crystal	case	functional	remark	result
the reaction Al(CH3)2* + MoO2F2* → Al(CH3)2F* + MoO2F* on Mo(110)	-	r2SCAN+rVV10//rev-vdW-DF2	the same calculation in rev-vdW-DF2 missed its lab check; only an estimate, as no saddle converged	activation energy relative to the separately adsorbed reactants 0.36 eV
Langmuir–Hinshelwood step cyclo[CCCH(O)CHCH](a) + O(a) → cyclo[CCCCH(O)CH](a) + OH(a) over Ru(10-15)	-	r2SCAN+rVV10//rev-vdW-DF2	the same calculation in rev-vdW-DF2 missed its lab check	activation energy relative to the separately adsorbed reactants 1.93 eV
the reaction NH3* + Cl* → NH2* + HCl* on Rh(111) precovered with 6.0 Cl per nm²	1.01 nm² cell	RPBE//rev-vdW-DF2	-	activation energy relative to the separately adsorbed reactants 2.13 eV; reverse barrier referenced to the products adsorbed separately 0.72 eV
H-transfer step NH3(ad) + hfac(ad) → NH2(ad) + hfacH(ad) on the (111) facet of Ir	Hhfac: hexafluoroacetylacetone (enol), hfac: hexafluoroacetylacetonate	r2SCAN+rVV10//rev-vdW-DF2	the same calculation in rev-vdW-DF2 missed its lab check; a lower minimum lies just before the saddle	activation energy relative to the separately adsorbed reactants 0.83 eV